Relaxed structures from a DFT study of As on Ga's site next to Zn on Ga's site in GaAs (F-43m)

They can include metastable forms and reference structures, such as a clean host or a free molecule. Learned potentials proposed many of the starting structures, and made any amorphous part.

A periodic cell (As129Ga126Zn, charge +1), relaxed in r2SCAN:
256
Lattice="-11.3357 11.3357 11.3357 11.3357 -11.3357 11.3357 11.3357 11.3357 -11.3357" pbc="T T T"
As 12.758 7.091 -7.091
As 9.913 9.914 -7.062
Ga 11.328 5.667 -5.668
Ga 17.003 5.665 -5.667
Ga 8.486 8.486 -5.651
Ga 8.504 14.163 -5.666
Ga 11.334 11.334 -5.646
As 12.754 4.255 -4.256
As 4.256 12.752 -4.258
As 7.08 4.248 -4.248
As 4.25 7.085 -4.249
As 9.916 7.081 -4.245
As 7.081 9.919 -4.246
As 9.916 12.752 -4.244
Ga 11.336 2.837 -2.836
Ga 16.994 2.837 -2.821
Ga 8.497 5.663 -2.828
Ga 14.161 5.675 -2.833
Ga 5.663 8.501 -2.829
Ga 11.328 8.502 -2.826
Ga 2.836 11.334 -2.838
Ga 8.498 11.333 -2.827
Ga 5.673 14.163 -2.837
Ga 2.849 16.984 -2.847
As 12.753 1.419 -1.42
As 4.238 4.24 -1.422
As 9.92 4.251 -1.416
As 15.574 4.26 -1.419
As 7.077 7.079 -1.415
As 12.747 7.088 -1.415
As 4.25 9.92 -1.416
As 9.914 9.918 -1.412
As 1.418 12.75 -1.419
As 7.084 12.752 -1.414
As 4.255 15.578 -1.418
As 1.423 18.392 -1.423
Ga 19.776 2.851 -0.076
Ga 2.858 19.808 -0.055
Ga 11.338 0.002 -0.001
Ga 16.988 0.032 -0.013
Ga 8.507 2.834 0.001
Ga 14.163 2.839 -0.001
Ga 2.849 2.851 0.049
Ga 5.661 5.663 0.007
Ga 11.332 5.671 0.003
Ga 17.001 5.664 -0.006
Ga 2.832 8.506 0.002
Ga 8.495 8.5 0.005
Ga 5.667 11.334 0.003
Ga 2.837 14.161 -0.001
Ga 0.002 16.981 0.002
As 1.441 -1.435 1.442
As 7.093 -1.418 1.417
As 12.751 -1.418 1.417
As 4.274 1.421 1.42
As 9.922 1.42 1.419
As 15.57 1.418 1.423
As 21.234 1.431 1.419
As 1.417 4.274 1.418
As 7.09 4.252 1.415
As 12.748 4.253 1.418
As 4.251 7.09 1.416
As 9.917 7.087 1.418
As 1.416 9.922 1.417
As 7.084 9.92 1.42
As -1.42 12.75 1.419
As 4.252 12.751 1.419
As 1.418 15.576 1.419
As -1.424 18.391 1.424
Ga 5.675 -2.831 2.831
Ga 11.335 -2.835 2.834
Ga 19.81 -0.059 2.847
Ga 8.508 0.004 2.835
Ga 14.159 0.001 2.837
Ga 5.685 2.849 2.847
Ga 11.334 2.841 2.84
Ga 16.993 2.832 2.826
Ga 0.048 2.851 2.849
Ga 2.845 5.684 2.846
Ga 8.503 5.672 2.835
Ga 14.168 5.667 2.832
Ga 0.001 8.506 2.832
Ga 5.669 8.505 2.84
Ga 11.33 8.509 2.836
Ga -2.839 11.334 2.837
Ga 2.836 11.334 2.837
Ga 8.499 11.339 2.839
Ga -0.002 14.161 2.838
Ga 5.67 14.165 2.838
Ga 2.832 16.993 2.833
Ga 2.862 0.055 2.863
Ga -2.848 16.984 2.85
Ga -0.056 19.808 2.859
As 7.082 -4.251 4.249
As 4.245 -1.422 4.246
As 18.429 1.421 4.237
As -1.423 4.24 4.238
As 15.586 4.25 4.249
As 7.087 7.083 4.248
As 12.749 7.085 4.247
As 12.752 -4.254 4.254
As 18.413 -4.255 4.254
As 9.919 -1.416 4.25
As 15.581 -1.417 4.25
As 1.419 1.421 4.275
As 7.09 1.419 4.254
As 12.747 1.418 4.254
As 4.254 4.256 4.255
As 9.918 4.261 4.259
As -4.25 7.086 4.251
As 1.416 7.09 4.252
As -1.417 9.92 4.25
As 4.253 9.922 4.254
As 9.915 9.921 4.255
As -4.259 12.752 4.256
As 1.418 12.751 4.252
As 7.082 12.752 4.257
As -1.419 15.578 4.256
As 4.25 15.586 4.251
Ga 16.996 -5.673 5.672
Ga 2.83 -2.831 5.676
Ga 8.499 -2.831 5.663
Ga 14.165 -2.835 5.67
Ga 5.667 0.009 5.668
Ga 11.332 0.001 5.67
Ga 17.006 -0.007 5.661
Ga 2.847 2.849 5.685
Ga 8.505 2.841 5.674
Ga 14.169 2.831 5.664
Ga 0.006 5.663 5.662
Ga 5.671 5.678 5.672
Ga 11.336 5.681 5.678
Ga -2.83 8.501 5.664
Ga 2.839 8.505 5.67
Ga 8.476 8.519 5.672
Ga 14.174 8.494 5.656
Ga 0.003 11.334 5.668
Ga 5.686 11.316 5.687
Ga -2.838 14.163 5.674
Ga 2.837 14.165 5.67
As 12.761 -7.088 7.094
As 4.249 -4.251 7.082
As 9.916 -4.248 7.081
As 1.416 -1.418 7.093
As 7.08 -1.417 7.08
As 12.751 -1.416 7.084
As 4.254 1.419 7.091
As 9.917 1.418 7.086
As -4.249 4.248 7.081
As 12.751 4.248 7.082
As 1.414 4.252 7.09
As 7.087 4.259 7.088
As -1.416 7.079 7.078
As 4.247 7.083 7.088
As 9.91 7.107 7.095
As -4.247 9.919 7.082
As 1.419 9.92 7.085
As 7.106 9.922 7.107
As 12.741 9.917 7.06
As 9.9 12.745 7.065
As -1.415 12.752 7.085
As 4.257 12.752 7.083
As 7.079 15.579 7.08
Ga 8.483 -5.659 8.484
Ga 14.165 -5.659 8.503
Ga 5.662 -2.831 8.5
Ga 11.33 -2.83 8.498
Ga 2.834 0.004 8.509
Ga 8.498 0.002 8.498
Ga 0.001 2.834 8.508
Ga 5.673 2.841 8.506
Ga 11.337 2.83 8.502
Ga -2.829 5.663 8.498
Ga 2.834 5.672 8.504
Ga 8.506 5.674 8.507
Ga -5.652 8.486 8.487
Ga 0.005 8.5 8.496
Ga 5.671 8.519 8.477
Ga 11.376 8.491 8.504
Ga -2.827 11.333 8.499
Ga 2.838 11.339 8.5
Zn 8.473 11.398 8.474
Ga -5.667 14.164 8.505
As 9.909 -7.07 9.91
As 7.08 -4.248 9.917
As 12.75 -4.245 9.917
As 4.25 -1.416 9.92
As 9.915 -1.415 9.915
As 1.418 1.42 9.923
As 7.085 1.418 9.918
As 9.917 4.246 9.918
As -1.417 4.251 9.92
As 4.258 4.261 9.919
As -4.246 7.081 9.917
As 1.418 7.087 9.918
As 7.094 7.107 9.911
As -7.063 9.914 9.913
As -1.413 9.918 9.915
As 4.254 9.921 9.916
As 9.888 9.925 9.889
As 7.064 12.745 9.901
As -4.245 12.752 9.916
Ga 11.326 -5.653 11.327
Ga 2.833 -2.835 11.336
Ga 8.497 -2.83 11.331
Ga -0.002 0.002 11.339
Ga 5.669 0.001 11.333
Ga 11.333 -0.001 11.334
Ga -2.837 2.837 11.337
Ga 2.839 2.841 11.335
Ga 8.501 2.83 11.338
Ga -5.669 5.667 11.329
Ga 0.002 5.671 11.333
Ga 5.677 5.681 11.337
Ga -2.826 8.502 11.329
Ga 2.835 8.509 11.33
Ga -5.647 11.334 11.335
As 11.331 11.311 11.332
Ga 8.503 8.491 11.377
As 4.253 1.418 12.747
As 1.417 4.253 12.749
As -1.416 7.088 12.748
As 7.059 9.917 12.742
As 7.093 -7.088 12.762
As 4.253 -4.254 12.753
As 9.916 -4.245 12.751
As 1.416 -1.418 12.752
As 7.083 -1.416 12.752
As -1.421 1.419 12.753
As 7.081 4.248 12.752
As -4.257 4.255 12.755
As -7.092 7.091 12.759
As 4.246 7.085 12.75
Ga 8.502 -5.659 14.166
Ga 5.669 -2.835 14.166
Ga 2.837 0.001 14.159
Ga -0.002 2.839 14.164
Ga 5.663 2.831 14.17
Ga -2.834 5.675 14.161
Ga 2.831 5.667 14.169
Ga 5.655 8.494 14.174
As 4.25 -1.417 15.582
As 1.422 1.418 15.571
As 4.248 4.25 15.587
As -1.42 4.26 15.574
Ga 5.671 -5.673 16.997
Ga -0.014 0.032 16.989
Ga 5.661 -0.007 17.006
Ga -2.822 2.837 16.995
Ga 2.825 2.832 16.994
Ga -0.007 5.664 17.002
As 4.253 -4.255 18.414
As 4.236 1.421 18.429
Ga 2.846 -0.059 19.811
Ga -0.077 2.851 19.777
As 1.418 1.431 21.234

A periodic cell (As129Ga126Zn, net moment 1 μB), relaxed in r2SCAN:
256
Lattice="-11.3357 11.3357 11.3357 11.3357 -11.3357 11.3357 11.3357 11.3357 -11.3357" pbc="T T T"
As 12.758 7.074 -7.074
As 9.914 9.916 -7.075
Ga 5.665 5.667 -5.667
Ga 11.334 5.657 -5.658
Ga 17.007 5.661 -5.663
Ga 8.494 8.494 -5.66
Ga 11.333 11.333 -5.658
Ga 8.5 14.167 -5.666
As 7.084 4.25 -4.251
As 4.253 7.089 -4.251
As 12.755 4.246 -4.248
As 9.918 7.082 -4.248
As 15.587 7.082 -4.25
As 7.083 9.919 -4.249
As 4.247 12.753 -4.249
As 9.916 12.752 -4.248
Ga 11.337 2.831 -2.831
Ga 17.002 2.831 -2.814
Ga 8.5 5.666 -2.83
Ga 14.163 5.672 -2.831
Ga 5.667 8.503 -2.831
Ga 11.331 8.503 -2.83
Ga 2.831 11.334 -2.832
Ga 8.5 11.334 -2.83
Ga 5.671 14.164 -2.834
Ga 2.844 16.989 -2.84
As 12.755 1.416 -1.417
As 4.251 4.253 -1.422
As 9.919 4.25 -1.416
As 15.576 4.259 -1.418
As 7.084 7.085 -1.416
As 12.747 7.088 -1.416
As 4.25 9.919 -1.416
As 9.917 9.92 -1.414
As 1.415 12.752 -1.416
As 7.085 12.75 -1.415
As 4.256 15.579 -1.416
As 1.425 18.398 -1.42
Ga 11.338 0.003 -0.001
Ga 16.999 0.031 -0.012
Ga 2.845 2.847 0.014
Ga 8.503 2.833 0
Ga 14.167 2.838 0.001
Ga 19.771 2.856 -0.044
Ga 5.668 5.669 0.002
Ga 11.332 5.671 0.003
Ga 16.992 5.674 -0.001
Ga 2.831 8.502 0
Ga 8.499 8.503 0.005
Ga 5.668 11.333 0.004
Ga 2.837 14.163 0.001
Ga 0.002 16.989 0.003
Ga 2.863 19.801 -0.029
As 0 22.655 0.001
As 7.088 -1.418 1.417
As 12.754 -1.416 1.414
As 4.257 1.416 1.414
As 9.919 1.418 1.418
As 15.574 1.418 1.424
As 7.085 4.249 1.414
As 1.412 4.257 1.413
As 12.748 4.253 1.418
As 4.249 7.085 1.416
As 9.917 7.086 1.419
As 1.415 9.919 1.415
As 7.084 9.919 1.421
As -1.417 12.752 1.416
As 4.252 12.75 1.42
As 1.419 15.579 1.42
As 7.087 15.581 1.42
As -1.42 18.398 1.425
As 21.175 1.47 1.46
As 1.474 21.181 1.475
Ga 5.675 -2.835 2.835
Ga 11.336 -2.83 2.829
Ga 8.504 0.002 2.835
Ga 14.162 0.003 2.837
Ga 0.013 2.847 2.845
Ga 5.672 2.838 2.838
Ga 11.333 2.838 2.837
Ga 16.993 2.836 2.831
Ga 2.835 5.671 2.836
Ga 8.499 5.668 2.834
Ga 14.165 5.67 2.835
Ga 0 8.502 2.832
Ga 5.666 8.501 2.838
Ga 11.327 8.509 2.84
Ga -2.833 11.334 2.832
Ga 2.834 11.332 2.834
Ga 8.5 11.337 2.843
Ga 0 14.163 2.838
Ga 5.673 14.161 2.841
Ga -2.841 16.989 2.845
Ga 2.836 16.993 2.837
Ga 2.855 0.02 2.856
Ga 19.802 -0.031 2.853
Ga -0.029 19.801 2.863
As 12.754 -4.246 4.245
As 15.584 -1.416 4.25
As 7.086 7.081 4.247
As 4.249 9.92 4.249
As -4.249 12.752 4.248
As 7.085 -4.253 4.252
As 18.417 -4.252 4.251
As 4.256 -1.421 4.256
As 9.918 -1.417 4.25
As 1.414 1.416 4.257
As 7.086 1.418 4.252
As 12.747 1.417 4.254
As 18.411 1.421 4.255
As -1.423 4.253 4.252
As 4.25 4.251 4.251
As 9.918 4.256 4.254
As 15.582 4.252 4.252
As -4.252 7.089 4.254
As 1.415 7.085 4.25
As 12.748 7.086 4.25
As -1.416 9.919 4.25
As 9.915 9.92 4.259
As 7.085 12.75 4.261
As 1.419 12.75 4.253
As -1.417 15.579 4.256
As 4.253 15.582 4.254
Ga 2.834 -2.835 5.675
Ga 8.502 -2.834 5.666
Ga 14.168 -2.832 5.666
Ga 5.672 0.003 5.673
Ga 11.332 0.001 5.67
Ga 16.996 -0.002 5.672
Ga 2.837 2.838 5.672
Ga 8.501 2.839 5.67
Ga 14.166 2.833 5.668
Ga -5.668 5.667 5.666
Ga 0.001 5.669 5.669
Ga 5.667 5.673 5.668
Ga 11.331 5.677 5.675
Ga -2.832 8.503 5.668
Ga 2.837 8.501 5.667
Ga 8.474 8.516 5.677
Ga 14.167 8.501 5.664
Ga 0.003 11.333 5.669
Ga 5.682 11.31 5.683
Ga -2.835 14.164 5.671
Ga 2.84 14.161 5.674
As 12.762 -7.07 7.076
As 9.917 -4.252 7.082
As 1.417 -1.418 7.089
As 7.085 -1.418 7.086
As 12.751 -1.417 7.085
As 4.251 1.418 7.087
As 9.916 1.418 7.086
As 1.414 4.249 7.086
As 12.75 4.25 7.083
As -4.251 4.25 7.085
As 7.086 4.257 7.086
As -1.416 7.085 7.085
As 4.246 7.081 7.087
As 9.914 7.1 7.089
As -4.25 9.919 7.083
As 1.42 9.919 7.085
As 7.1 9.926 7.101
As 12.742 9.919 7.07
As 4.26 12.75 7.085
As 9.906 12.747 7.077
As -1.415 12.75 7.086
As 7.083 15.576 7.084
Ga 8.492 -5.669 8.492
Ga 14.17 -5.66 8.499
Ga 5.666 -2.834 8.502
Ga 11.332 -2.834 8.499
Ga 2.834 0.002 8.505
Ga 8.501 0.001 8.502
Ga -0.001 2.833 8.504
Ga 5.67 2.839 8.502
Ga 11.335 2.833 8.502
Ga -2.831 5.666 8.5
Ga 2.833 5.668 8.5
Ga 8.504 5.677 8.504
Ga -5.661 8.494 8.495
Ga 0.004 8.503 8.5
Ga 5.676 8.516 8.475
Ga 11.358 8.495 8.512
Ga -2.831 11.334 8.501
Ga 2.842 11.337 8.5
Zn 8.481 11.38 8.482
Ga -5.667 14.167 8.501
As 9.912 -7.084 9.913
As 7.082 -4.252 9.918
As 12.75 -4.249 9.917
As 4.249 -1.417 9.919
As 9.917 -1.418 9.918
As 1.417 1.418 9.92
As 7.085 1.418 9.917
As 9.917 4.25 9.917
As -1.417 4.25 9.919
As 4.254 4.256 9.918
As -4.248 7.082 9.918
As 1.419 7.086 9.917
As 7.088 7.1 9.915
As -7.076 9.916 9.915
As -1.415 9.92 9.917
As 4.259 9.92 9.916
As 9.873 9.901 9.874
As 7.076 12.747 9.907
As -4.249 12.752 9.917
Ga 11.326 -5.665 11.326
Ga 2.828 -2.83 11.337
Ga 8.498 -2.834 11.333
Ga -0.001 0.003 11.339
Ga 5.669 0.001 11.333
Ga 11.334 -0.002 11.334
Ga -2.831 2.831 11.338
Ga 2.837 2.838 11.334
Ga 8.502 2.833 11.336
Ga -5.659 5.657 11.335
Ga 0.002 5.671 11.333
Ga 5.674 5.677 11.332
Ga -2.83 8.503 11.331
Ga 2.839 8.509 11.328
Ga -5.659 11.333 11.334
Ga 8.511 8.495 11.358
As 4.253 1.417 12.748
As 1.418 4.253 12.749
As -1.416 7.088 12.748
As 4.25 7.086 12.749
As 7.069 9.919 12.742
As 7.076 -7.07 12.763
As 4.245 -4.246 12.754
As 9.917 -4.25 12.751
As 1.413 -1.416 12.754
As 7.084 -1.417 12.751
As -1.418 1.416 12.756
As 7.083 4.25 12.75
As -7.075 7.074 12.759
Ga 8.498 -5.66 14.17
Ga 5.666 -2.832 14.169
Ga 2.836 0.002 14.163
Ga 0 2.838 14.167
Ga 5.667 2.833 14.167
Ga -2.831 5.672 14.164
Ga 2.834 5.67 14.165
Ga 5.663 8.501 14.168
As 4.249 -1.416 15.584
As 1.423 1.418 15.575
As -1.418 4.259 15.577
As 4.252 4.252 15.583
Ga -0.013 0.031 16.999
Ga 5.671 -0.002 16.997
Ga -2.815 2.831 17.003
Ga 2.83 2.836 16.994
Ga -0.002 5.674 16.993
As 4.25 -4.252 18.418
As 4.255 1.421 18.411
Ga 2.852 -0.031 19.803
Ga -0.045 2.856 19.772
As 1.459 1.47 21.176

A periodic cell (As129Ga126Zn, charge -1), relaxed in r2SCAN:
256
Lattice="-11.3357 11.3357 11.3357 11.3357 -11.3357 11.3357 11.3357 11.3357 -11.3357" pbc="T T T"
As 12.758 7.059 -7.058
As 9.915 9.918 -7.087
Ga 5.669 5.67 -5.671
Ga 17.011 5.658 -5.66
Ga 8.501 8.5 -5.669
Ga 11.333 11.332 -5.669
Ga 8.496 14.171 -5.667
Ga 11.339 5.648 -5.648
As 7.087 4.252 -4.253
As 4.255 7.092 -4.253
As 9.918 7.083 -4.25
As 7.084 9.92 -4.251
As 9.916 12.752 -4.253
As 12.756 4.237 -4.239
As 15.588 7.08 -4.247
As 4.238 12.753 -4.24
Ga 11.338 2.826 -2.825
Ga 17.008 2.826 -2.808
Ga 2.838 5.675 -2.84
Ga 8.502 5.669 -2.833
Ga 14.164 5.669 -2.828
Ga 5.671 8.505 -2.833
Ga 11.332 8.504 -2.833
Ga 2.826 11.334 -2.827
Ga 8.501 11.335 -2.834
Ga 5.668 14.165 -2.831
Ga 2.839 16.994 -2.834
As 12.758 1.413 -1.414
As 9.918 4.25 -1.416
As 4.262 4.264 -1.422
As 15.578 4.259 -1.416
As 7.09 7.091 -1.416
As 12.746 7.089 -1.416
As 4.249 9.917 -1.415
As 9.92 9.923 -1.416
As 7.086 12.749 -1.415
As 1.412 12.754 -1.413
As 4.256 15.58 -1.415
As 1.426 18.404 -1.417
As 0.011 -0.002 0.012
Ga 11.338 0.003 0
Ga 17.008 0.031 -0.012
Ga 2.839 2.842 -0.019
Ga 8.499 2.832 -0.001
Ga 14.17 2.838 0.003
Ga 19.765 2.861 -0.016
Ga 5.674 5.675 -0.002
Ga 11.332 5.67 0.003
Ga 16.982 5.684 0.004
Ga 2.831 8.498 -0.001
Ga 8.503 8.507 0.003
Ga -0.001 11.333 -0.001
Ga 5.668 11.332 0.004
Ga 2.837 14.166 0.003
Ga 0.003 16.997 0.004
Ga 2.867 19.793 -0.005
As 7.084 -1.418 1.417
As 12.756 -1.412 1.411
As 4.24 1.411 1.409
As 9.917 1.417 1.417
As 15.579 1.419 1.425
As 1.407 4.241 1.408
As 7.081 4.247 1.414
As 12.749 4.253 1.419
As 4.248 7.081 1.416
As 9.916 7.086 1.42
As 1.413 9.916 1.414
As 7.084 9.918 1.422
As 12.746 9.923 1.421
As -1.414 12.754 1.413
As 4.252 12.75 1.42
As 1.42 15.582 1.421
As 7.096 15.573 1.421
As -1.418 18.404 1.427
As 21.128 1.498 1.488
As 1.497 21.134 1.498
Ga 5.673 -2.839 2.838
Ga 11.337 -2.825 2.824
Ga 2.846 -0.013 2.847
Ga 8.5 0.001 2.834
Ga 14.166 0.004 2.837
Ga -0.02 2.842 2.84
Ga 5.659 2.829 2.828
Ga 11.332 2.835 2.835
Ga 16.995 2.84 2.835
Ga -2.841 5.675 2.839
Ga 2.826 5.659 2.827
Ga 8.496 5.664 2.833
Ga 14.162 5.673 2.837
Ga -0.001 8.498 2.832
Ga 5.663 8.498 2.837
Ga 11.325 8.509 2.843
Ga -2.827 11.334 2.827
Ga 2.831 11.33 2.832
Ga 8.5 11.334 2.846
Ga 0.002 14.166 2.838
Ga 5.676 14.158 2.844
Ga -2.835 16.994 2.84
Ga 2.84 16.995 2.841
Ga 19.794 -0.004 2.859
Ga -0.005 19.793 2.868
As 12.755 -4.237 4.237
As 18.42 -4.25 4.248
As 9.917 -1.417 4.25
As 15.586 -1.415 4.25
As 1.408 1.411 4.241
As 7.082 1.418 4.25
As 4.246 4.247 4.247
As 1.415 7.081 4.248
As 7.085 7.08 4.247
As 4.246 9.92 4.246
As -4.24 12.753 4.238
As 7.088 -4.255 4.254
As 4.264 -1.421 4.265
As 12.747 1.417 4.254
As 18.394 1.421 4.273
As -1.422 4.264 4.262
As 9.917 4.252 4.251
As 15.579 4.255 4.255
As -4.254 7.092 4.256
As 12.747 7.087 4.253
As -1.416 9.917 4.25
As 9.915 9.92 4.264
As 7.086 12.748 4.264
As 1.419 12.75 4.253
As -1.415 15.58 4.257
As 4.255 15.579 4.256
Ga 2.838 -2.839 5.674
Ga 8.503 -2.836 5.67
Ga 14.17 -2.83 5.664
Ga 5.676 -0.001 5.677
Ga 11.332 0 5.67
Ga 16.986 0.003 5.683
Ga 2.828 2.829 5.66
Ga 8.498 2.838 5.667
Ga 14.163 2.835 5.671
Ga -5.671 5.67 5.67
Ga -0.003 5.675 5.675
Ga 5.663 5.669 5.664
Ga 11.327 5.674 5.673
Ga -2.834 8.505 5.671
Ga 2.836 8.498 5.664
Ga 8.473 8.514 5.682
Ga 14.162 8.507 5.67
Ga 0.003 11.332 5.669
Ga 5.68 11.305 5.681
Ga -2.832 14.165 5.669
Ga 2.843 14.158 5.677
As 12.763 -7.052 7.06
As 9.917 -4.254 7.083
As 1.416 -1.418 7.084
As 7.09 -1.418 7.091
As 12.75 -1.418 7.085
As 4.249 1.418 7.082
As 9.915 1.418 7.085
As 1.414 4.247 7.082
As -4.254 4.252 7.088
As 7.085 4.256 7.085
As 12.748 4.252 7.085
As -1.417 7.091 7.091
As 4.246 7.08 7.086
As 9.918 7.095 7.085
As 15.583 7.086 7.085
As -4.252 9.92 7.085
As 1.421 9.918 7.084
As 7.098 9.93 7.098
As 12.743 9.922 7.079
As -1.416 12.749 7.087
As 4.263 12.748 7.087
As 9.911 12.749 7.086
As 7.086 15.574 7.087
Ga 8.499 -5.678 8.5
Ga 5.669 -2.836 8.504
Ga 11.333 -2.838 8.499
Ga 2.834 0.001 8.501
Ga 8.504 -0.001 8.505
Ga -0.002 2.832 8.5
Ga 5.667 2.838 8.499
Ga 11.333 2.836 8.503
Ga -2.833 5.669 8.503
Ga 2.832 5.665 8.497
Ga 8.502 5.681 8.503
Ga -5.669 8.5 8.502
Ga 0.003 8.507 8.504
Ga 5.681 8.514 8.474
Ga 11.342 8.501 8.521
Ga -2.835 11.335 8.502
Ga 2.845 11.335 8.501
Zn 8.491 11.364 8.491
Ga -5.668 14.171 8.497
As 9.914 -7.097 9.915
As 7.083 -4.254 9.918
As 12.75 -4.254 9.918
As 4.249 -1.417 9.918
As 9.919 -1.42 9.92
As 1.416 1.417 9.918
As 7.084 1.418 9.916
As -1.417 4.25 9.919
As 4.25 4.252 9.918
As 9.916 4.253 9.917
As -4.251 7.083 9.919
As 1.419 7.086 9.917
As 7.084 7.095 9.919
As -7.088 9.918 9.916
As -1.417 9.923 9.92
As 4.263 9.92 9.915
As 9.868 9.889 9.869
As 7.085 12.749 9.911
As -4.253 12.752 9.917
Ga 11.325 -5.676 11.326
Ga 2.823 -2.825 11.338
Ga 8.499 -2.838 11.334
Ga -0.001 0.003 11.339
Ga 5.669 0 11.333
Ga -2.826 2.826 11.339
Ga 2.834 2.835 11.333
Ga 8.502 2.836 11.334
Ga -5.649 5.648 11.339
Ga 0.002 5.671 11.333
Ga 5.672 5.674 11.327
Ga -2.834 8.504 11.333
Ga 2.842 8.509 11.326
Ga 8.52 8.501 11.343
Ga -5.67 11.332 11.333
As 4.253 1.417 12.748
As 1.418 4.253 12.749
As 7.084 4.252 12.749
As -1.417 7.089 12.747
As 4.252 7.087 12.747
As 7.078 9.922 12.743
As 7.059 -7.053 12.764
As 9.917 -4.254 12.751
As 4.236 -4.237 12.755
As 7.084 -1.418 12.751
As -1.415 1.413 12.759
As -7.059 7.059 12.758
Ga 5.663 -2.83 14.171
Ga 2.836 0.004 14.167
Ga 0.002 2.838 14.171
Ga 5.67 2.835 14.164
Ga -2.829 5.669 14.165
Ga 2.836 5.673 14.163
Ga 5.669 8.507 14.162
As 4.249 -1.415 15.587
As 1.424 1.419 15.58
As -1.417 4.259 15.579
As 4.254 4.255 15.58
Ga -0.012 0.031 17.009
Ga 5.682 0.003 16.987
Ga -2.809 2.826 17.009
Ga 2.835 2.84 16.996
Ga 0.003 5.684 16.983
As 4.273 1.421 18.395
Ga 2.858 -0.004 19.795
Ga -0.017 2.861 19.765
As 1.488 1.499 21.128
